DFT results

TASK predicts that the (110) surface of La4YGa5 (space group P4/mmm) (10.3 Å film) has an E$_{vac}$ − E$_{F}$ of 2.26 eV.
PBEsol gives trigonal CsRbLi$_{2}$Mo$_{2}$O$_{8}$ (space group P3) (remark: doubtful) an electron band mass of 5.58 m₀.
r2SCAN predicts that tetragonal Y$_{3}$Ru$_{2}$In (space group P4/mmm) has a lattice parameter along the a axis of 3.462 angstrom and a unit cell dimension c of 10.98 angstrom.
r2SCAN gives tungsten substituting for niobium in tetragonal Sc$_{2}$NbSi$_{2}$ (space group P4/mbm) (1 in 6) a ΔE$_{sub}$ of 0.55 eV.
HSE06 gives the (110) orthorhombic CsYHgSe$_{3}$ surface (space group Cmcm) (12.2 Å film) an ionisation energy of 5.63 eV.
PBEsol predicts that gold substituting for nickel in tetragonal CrPt$_{2}$Ni (space group I-4m2) (1 in 8) has a N(E) within ~0.4 eV of E$_{F}$ of 1.171 states/eV per atom, a total magnetic moment per cell of 0.000 μ_B and a maximum site-projected spin moment of 2.368 μ_B.
v2-sregTM gives the (100) surface of Ti2In5 (space group P4/mbm) (9.9 Å film) a N(E) within ~0.2 eV of E$_{F}$ of 0.949 states/eV per atom.
r2SCAN-L gives tetragonal Ba$_{2}$CaAu (space group P4/mmm) a N(E) within ~0.4 eV of E$_{F}$ of 1.050 states/eV per atom.